Simulation summary

crystal & system & method & remark & Ti 2p core-level shift relative to the same atom in the defect-free structure [eV] \\
\hline
orthorhombic Hf$_{0.5}$Zr$_{0.5}$O$_2$ sandwiched between two TiN(111) electrodes & Ti atom (bonded to 2 O at 2.01 to 2.12 Å, 3 N at 2.07 to 2.16 Å and 1 Al at 2.88 Å; bonded to the added Al; in the electrode's outer plane that the polarization points towards) at Al on Zr's site (2.8 Å into the orthorhombic Hf0.5Zr0.5O2 from the electrode's outer plane that the polarization points towards) in a stack & r2SCAN ΔSCF & atoms' shifts narrowly missed their lab check; one small model of the interface; the stack's own moments are left out & 0.18 \\